Calculated properties

Formula, Symmetry, Case, Theory, Remark, Result
TaNbO5, C2, "F substituting for O (site 1 of 6), 1 in 30", r2SCAN+D3(BJ)-ATM, -, net spin moment of the cell 1 μB; largest spin moment on one atom 0.320 μB
Ag2GeS2Se (1 0 0), Cmc2_1, 17.7 Å thick, DFT-PBEsol, -, ionization potential 5.39 eV
beta-V2O5, P21/m, "Pb substituting for V (4-fold site), 1 in 8", r2SCAN+D3(BJ), -, net spin moment of the cell 1 μB; largest spin moment on one atom 0.694 μB
Hf2S8TiZr, P3m1, -, HISS, -, calculated widest gap near the Fermi level 1.604 eV; calculated gap between filled and empty levels 1.604 eV
Hf3Ti2W, Cmmm, -, WC, -, formation energy 0.09 eV/atom
AgHfPt6, P4/mmm, "neutral silver-on-platinum antisite defect (next to 2 Ag, 2 Hf and 8 Pt), 32 atoms/cell", DFT-PBEsol, -, density of states within about 0.4 eV of the Fermi level 0.730 states/eV per atom
CuSn4Ti, P4/mcc, "zirconium at the titanium position, substitution level 1/4", SOGGA, -, density of states within about 0.4 eV of the Fermi level 0.632 states/eV per atom
Cr6SiSn, Pm-3, -, DFT-r2SCAN, doubtful, density of states within about 0.4 eV of the Fermi level 0.786 states/eV per atom; energy of mixing from Cr3Si and Cr3Sn in the Pm-3n structure 31.85 meV/atom
BaBr6Ca2 (11-20), P-31m, 11.0 Å thick, WC, -, electron affinity 2.59 eV
C4HfMoZr2, R3m, "neutral zirconium-on-hafnium antisite defect, 32 atoms/cell", DFT-r2SCAN, "doubtful: the cells may differ in a second way, such as a distortion that only some of them made, so their differences needn't come from the stated change", mean outward shift of the defect site's first shell of neighbours 0.030 Å; largest shift of a host atom 0.172 Å
Ag6AsPS6, R3, -, DFT-r2SCAN, -, electron effective mass 0.47 m_e
MgRhIn2, Cmcm, -, DFT-HSE06, -, calculated band gap 0.00 eV
Ca2PbSrTe4, P2/m, "bismuth at the tellurium position (next to 3 Ca, 1 Pb and 2 Sr), substitution level 1/16", DFT-r2SCAN, -, net spin moment of the cell 1 μB; largest spin moment on one atom 0.431 μB
SiO2 (silica), P1, "neutral carbon interstitial, 24 atoms/cell", GW (G0W0@r2SCAN), -, calculated gap between filled and empty levels 5.669 eV
Mg3Sr4, -, "(110)-cut slab, approximately 9 Å thick, with Al on the outermost Mg sites", DFT-r2SCAN, -, calculated band gap 0.00 eV
Hf2SSe3, P2/m, -, DFT (LDA), -, hole mass (harmonic mean over directions) 0.250 m_e
LaPt2ZnSi, P4/nmm, "(100) surface, 4.2 Å film", DFT-r2SCAN, -, surface energy 1.14 J/m2
AgCu2Ni, P4/mmm, "gold at the nickel position, substitution level 1/8", r2SCAN+rVV10, -, density of states within about 0.4 eV of the Fermi level 0.572 states/eV per atom
La2P2PtRh, P3m1, "neutral rhodium-on-phosphorus antisite defect (next to 3 Rh), 54 atoms/cell", DFT-r2SCAN, -, density of states within about 0.4 eV of the Fermi level 0.443 states/eV per atom
CoSiZr (0 1 0), P2_1/m, 7.5 Å thick, SG4, -, density of states within about 0.2 eV of the Fermi level 0.832 states/eV per atom
LaPt2Y, Amm2, -, DFT-PBEsol, -, formation energy -1.15 eV/atom
Mg2Pb2SnS5, R3m, -, HISS, -, calculated band gap 0.91 eV
As4HgIn7P4, P1, intermediate pair configuration, DFT-r2SCAN, "doubtful: the cell, or its vacuum, may be too small for this result", interaction energy of the pair (negative for attraction) 0.094 eV
Br6Mg2V, C2/m, "2D slab, 2-layer-thick film", DFT (LDA), "doubtful: differences from other cells or methods may come from unequal k-meshes, smearings or other settings", electron effective mass 1.77 m_e